Simulation summary

a-InGaZnO4 obtained at a quenching rate of 270 K ps⁻¹, O atom (bonded to 3 In; 4.00 Å from the defect) at an O vacancy (charge +2; the missing O was bonded to 1 In, 1 Ga and 2 Zn; nearest metals Ga at 2.2 Å, In at 2.4 Å, Zn at 2.7 Å, Zn at 2.9 Å and Ga at 3.3 Å) by LAK on r²SCAN geometries (remark: such values missed their lab check; a learned potential made the glass) → oxygen-17 quadrupolar coupling C_Q 3.52 MHz